Computed values

[GAM] CoPdZrSi2 [F222], I-4m2 ordering: density of states N(E) averaged over approximately EF ± 0.4 eV = 0.645 states/eV per atom
[PBEsol] Bi5SnS5 [C2/m]: density of states N(E) averaged over approximately EF ± 0.4 eV = 0.382 states/eV per atom